Calculated properties

According to HSE06, the boron–gold complex (B(Si)–Au(Si)) in diamond cubic elemental silicon (space group No. 227) (charge +1, spin 1/2, about C3v symmetry, nucleus: Si with 4 Si at 2.35 to 2.36 Å, 5.74 Å from the atom with the most spin, mean of 3 alike) (remark: sensitive to the k-mesh) has a net spin on the atom (in its Voronoi cell) of 0.012 electrons, a net s spin on the atom (in its PAW sphere) of 0.001 electrons and a net p spin on the atom (in its PAW sphere) of 0.005 electrons.
According to HSE06, the hydrogen–hydrogen complex (H(i)–H(i)) in monoclinic hafnium(IV) oxide (charge +1, spin 1/2, about C1 symmetry, nucleus: Hf with 7 O at 2.06 to 2.25 Å, 3.2 Å from the atom with the most spin) (remark: this charge is never the stable one) has a net spin on the atom (in its Voronoi cell) of 0.154 electrons, a net s spin on the atom (in its PAW sphere) of 0.001 electrons, a net p spin on the atom (in its PAW sphere) of 0.002 electrons and a net d spin on the atom (in its PAW sphere) of 0.129 electrons.